DFT results

CoNiGe2 in Pmc21 (-2% biaxial strain in the (100) plane) was studied in CHGNet 0.3.0 (machine-learned potential), where its energy relative to the unstrained cell equals 2.540 meV/atom and its mean in-plane stress, positive in tension equals -1.471 GPa.
Within PBE+D3(BJ), Ga4TeSe2S in R3m ((0001) in-plane biaxial strain of -2.4%) is found to have a hole mass (harmonic mean over directions) of 0.252 m_e, an energy relative to the unstrained cell of 10.35 meV/atom and a mean in-plane stress, positive in tension of -2.779 GPa.
Within Tersoff (force field), Ge9Si in I-4m2 (shear strain of +2.25% between the [100] and [001] directions) is found to have a lowest optical phonon at the zone centre (negative if imaginary) of 81.28 cm⁻¹.
V6AlSb in Pm-3 ((111) in-plane biaxial strain of +1.5%) was studied in DFT (PBE), where its lattice constant a equals 4.893 Å, its density equals 6.446 g/cm³, its mean distance to the nearest neighbour equals 2.440 Å, its shortest distance from Al to its first shell of neighbours equals 2.703 Å, its longest distance from Al to its first shell of neighbours equals 2.723 Å and its strain normal to the (111) plane equals -2.087 %.
wurtzite zinc monoxide was studied in vdW-DF-C09, where its formation energy equals -1.65 eV/atom. As measured, it has a formation enthalpy of -348.3 kJ/mol (zincite, 298 K).
PbCdSe2 in P4mm was studied in rev-vdW-DF2, where its density equals 7.144 g/cm³, its mean distance to the nearest neighbour equals 2.795 Å, its lattice constant a equals 5.302 Å, its lattice constant c equals 3.949 Å and its mean distance from the Pb site to its 4 nearest neighbours equals 3.075 Å.
Within DFT (PBEsol), LaScB2O6 in R-3 is found to have a formation energy of -3.13 eV/atom.
Au2In in P6_3/mmc was studied in SevenNet-0 (machine-learned potential), where its volume equals 19.7 Å³/atom.
CdZnO2 in Cm (initial space group Cm, form 1) was studied in r²SCAN+rVV10, where its theoretical smallest direct gap equals 0.417 eV.
Mo2RuN3 in P-6m2 was studied in DFT (PBEsol), where its density of states within about 0.2 eV of the Fermi level equals 0.531 states/eV per atom.
SnSi3C4 in Cm was studied in PET-MAD-S 1.6 (machine-learned potential), where its lowest optical phonon at the zone centre (negative if imaginary) equals 166.0 cm⁻¹.
Ta5WN3 in Cm ((100) in-plane biaxial strain of -1%) was studied in SCAN, where its density of states within about 0.2 eV of the Fermi level equals 0.418 states/eV per atom.
Within DFT-LDA, Hf3Zr2N5 in I4/mmm (shear strain of +6.75% between the [100] and [001] directions) is found to have a density of states within about 0.2 eV of the Fermi level of 0.300 states/eV per atom, an energy relative to the unstrained cell of 21.40 meV/atom and a shear stress of 9.073 GPa.
Ga3AlAs4 in P3m1 was studied in GLLB-SC, where its hole mass (harmonic mean over directions) equals 0.170 m_e.
Within TPSS, KNi2PBr in I4mm is found to have a density of states within about 0.2 eV of the Fermi level of 0.690 states/eV per atom.
Within MACE-MPA-0 (machine-learned potential), AgAlAs2P2 in C2 (at 1.5 GPa) is found to have a volume of 20.8 Å³/atom.